Simulation summary

| formula | space group | system | functional | remark | result |
|---|---|---|---|---|---|
| monoclinic gallium oxide | - | sulfur-vacancy pair (SO–VGa), charge -3, on the Ga site with 4 O at 1.84 to 1.87 Å, the Ga site with 4 O at 1.84 to 1.87 Å, the Ga site with 4 O at 1.84 to 1.87 Å and the O site with 3 Ga at 1.84 to 1.94 Å, atom: O with 3 Ga at 1.89 to 1.93 Å, 2.0 Å from the defect | r²SCAN | - | net Bader charge on O in the ground state -1.27 e; Δq$_{Bader}$(O) relative to the pristine bulk 0.04 e |
| an α-In2Se3-type monolayer of Ga2S3 | - | in a form with sixfold metals and the middle anion off-centre, on its own relaxed lattice | GGA-PBEsol | not checked against measurements | ΔE$_{tot}$ w.r.t. the polar polymorph 126.02 meV per 5-atom cell |
| interstitial O atom near the interface of a HfO$_2$ layer on Si(001) | - | 0.5 Å into the amorphous HfO2 from interface 1, the upper (001) face of Si against HfO2, bonded to 1 Hf + 2 Si at charge 0, bonded to 1 Hf + 1 Si at charge -2 | HISS | one site in one model; one charge is only metastable; includes a wider rearrangement of the stack; the defect moves or rebonds away from this site; not converged with the cell's size; the same calculation in HSE06 missed its lab check | E(0/-2) − E$_V$, with E$_V$ of Si 1.99 eV |
| Ru at the Ir(111)/TaN(0001) coincidence interface with Ta-terminated WC-type TaN | - | one solute atom per 1.02 nm², matched at 16:13 surface cells, rotated by 13.9°, TaN strained by 2.7% and 2.7% | r²SCAN | not checked against measurements; an idealized interface, with no sites tried inside the TaN | min E$_{seg}$ vs. substitutional solute in bulk Ir (E$_{seg}$ < 0: segregation favored) 0.05 eV |
| β-Si$_3$N$_4$(0001) termination carrying 6.0 NH$_2$ + 6.0 NH per nm² | - | C atom (in C3NiO3; bonded to O and Ni; one of 3 alike) of the adsorbed product of the step Ni(CO)4 → Ni(CO)3* + CO, coverage 0.67 per nm² | PBEsol ΔSCF on r²SCAN+rVV10 geometries | not checked against measurements; the product may have lower forms; less sure, as electrons probably drifted into a level that the hole pulls down | C 1s core-level shift (CLS) from the C with O and Ni as bonded neighbors in an isolated Ni(CO)$_4$ molecule -2.86 eV |
| hydroxylated monoclinic HfO$_2$ (-111) with terminal and bridging OH densities of 2.3 and 2.3 nm⁻² respectively | - | reaction O-H* + BCl3 → O-BCl2* + HCl (first ligand exchange), 1.31 nm² cell | RPBE//r²SCAN+rVV10 | r2SCAN+rVV10 missed its lab check on barriers; a higher saddle may lie on the way; the saddle may be that of another motion | E$_{TS}$ relative to the separated reactants -0.30 eV; barrier for the reverse step from an intermediate 0.41 eV |
| magnesium oxide | #225 | lithium-sodium pair (LiMg–NaMg), charge -1, spin 1/2, about Cs symmetry, nucleus: Mg with 6 O at 2.03 to 2.12 Å, 2.11 Å from the atom with the most spin | HSE | HSE06, which gave the structure, may spread the hole too far; the isotropic part lacks core polarization | ²⁵Mg A-tensor eigenvalue closest to zero 3.63 MHz; ²⁵Mg A-tensor eigenvalue ranked second by absolute value 5.54 MHz; largest-magnitude ²⁵Mg A-tensor eigenvalue 5.57 MHz |
| HZO | #7 | tantalum-hydrogen pair (Ta$_{Hf}$–H$_{i}$), an ordered alloy, in its lowest form at each charge | r²SCAN | not checked against measurements | V$_{rel}$ (q = -1, E$_F$ = VBM) 2.2 Å^3; relaxation volume for q = -1, E$_F$ at the CBM 0.1 Å^3 |